Compound & Symmetry & Case & Functional & Remark & Result & experiment \\
\hline
O$_8$SiTiZr$_2$ & Cmmm & - & DFT-r2SCAN & - & theoretical direct gap E$_g$,dir 2.064 eV & - \\
SeSnTe & - & free-standing 2D crystal, +3.6% biaxial strain in its plane & DFT-r2SCAN & without LO-TO splitting & highest phonon wavenumber at q = 0 (without LO–TO splitting) 216 cm⁻¹ & - \\
ordered Ga$_{0.5}$Al$_{0.5}$Bi & P3m1 & - & DFT-PBEsol & - & N(E) within ~0.2 eV of E$_F$ 0.045 states/eV per atom; Hill shear modulus 21.47 GPa; E$_{Hill}$ 55.14 GPa; stiffness matrix element C11 73.87 GPa; stiffness matrix element C12 31.27 GPa; stiffness matrix element C13 21.27 GPa & - \\
Al$_7$InN$_8$ & Cm & +1.6% uniaxial strain along [100], other dimensions held & DFT-PBEsol & - & theoretical direct gap E$_g$,dir 2.444 eV & - \\
Al$_8$N$_3$P$_2$Sb$_3$ & P3m1 & - & SCAN & - & N(E) within ~0.4 eV of E$_F$ 0.240 states/eV per atom & - \\
GeSn & I-4m2 & +1.2% uniaxial strain along [110] & DFT-PBE & - & length of lattice vector a 5.561 Å; lattice parameter c 3.092 Å; theoretical density 6.647 g/cm^3; mean nearest-neighbour distance 2.886 Å; shortest Sn–neighbor distance in the first coordination shell 2.886 Å; distance from tin to the furthest atom in its first coordination sphere 3.092 Å & - \\
Nb3Cu & Pm-3m & - & DFT-r2SCAN & - & E$_f$ 0.15 eV/atom & - \\
Na2TaNbO6 & P4/mmm & at 12 GPa & PET-OMat-S (machine-learned potential) & - & relative enthalpy ΔH vs. the Pmm2 polymorph 1.52 meV per atom & - \\
NbO$_8$TaV$_2$ & Imm2 & spins ferromagnetic & DFT-r2SCAN & - & largest on-site spin moment 1.768 μ_B & - \\
Ga5BAs6 & P3m1 & - & GFN1-xTB (tight binding) & - & V/N 22.2 Å³ per atom & - \\
Ba$_2$O$_6$TiZr & P4mm & -2.4% biaxial strain in the (001) plane & MACE-MPA-0+D3(BJ) (machine-learned potential) & - & V/N 13.8 Å³ per atom & - \\
CdSnO3 & C2/m & - & SevenNet-l3i5 (machine-learned potential) & - & V/N 14.3 Å³ per atom & - \\
NiZn2O3 & Cm & - & SevenNet-l3i5 (machine-learned potential) & not the ground state & θ$_D$ from the mean sound velocity 242.6 K & - \\
SeTeZn$_2$ & P2 & +2.4% biaxial strain in the (100) plane, other dimensions held & DFT-PBEsol & - & mean nearest-neighbour distance 2.556 Å; shortest Te–neighbor distance in the first coordination shell 2.652 Å; distance from tellurium to the furthest atom in its first coordination sphere 2.715 Å & - \\
BiSbSe3 & - & sheet & TPSS & doubtful & electron affinity χ 5.07 eV & - \\
HfN$_2$Ru & P-6m2 & - & DFT (LDA) & - & N(E) within ~0.2 eV of E$_F$ 0.653 states/eV per atom; avg. Fermi velocity v$_F$ 2.880 10⁵ m/s & - \\
BiLiMoO$_6$ & Imma & - & r2SCAN+rVV10 & - & E$_f$ -1.53 eV/atom & - \\
FeGa$_2$S$_4$ (iron thiogallate) & - & free-standing 2D crystal & DFT-PBEsol & not the ground state & workfunction 4.26 eV & - \\
Cl$_5$Li$_2$Na$_3$ & C2/m & - & PET-OMat-S (machine-learned potential) & - & bulk modulus B$_0$ 26 GPa & - \\
MoC & P63mc & - & PET-MAD-S 1.6 (machine-learned potential) & - & energy difference ΔE with respect to the P3m1 phase -58.11 meV per atom & - \\
high quartz (silica) & - & - & DFT-PBE & doubtful: the differences between the cells may be largely numerical noise or rounding & electron effective mass 0.53 m_0 & SiO2 (amorphous): electron mass 0.5 m_e (film, tunnelling effective mass, thermally grown thin oxide, Fowler-Nordheim tunnelling) \\
Cu$_3$NbSSe$_3$ & R3m & +2% biaxial strain in the (11-20) plane & DFT-HSE06 & - & theoretical direct gap E$_g$,dir 2.845 eV & - \\
CrMoN2 & P-3m1 & +0.75% uniaxial strain along [1-100] & DFT-PBEsol & - & N(E) within ~0.2 eV of E$_F$ 0.659 states/eV per atom; avg. Fermi velocity v$_F$ 4.471 10⁵ m/s; elastic strain energy 0.801 meV per atom; axial stress under uniaxial loading (tensile positive) 3.886 GPa & - \\
HfN$_4$TiZr$_2$ & Pmm2 & -2% biaxial strain in the (001) plane & DFT-r2SCAN & - & length of lattice vector a 3.058 Å; b-axis lattice constant 5.276 Å; lattice parameter c 5.457 Å; theoretical density 8.768 g/cm^3; mean nearest-neighbour distance 2.199 Å; shortest N–neighbor distance in the first coordination shell 2.169 Å & - \\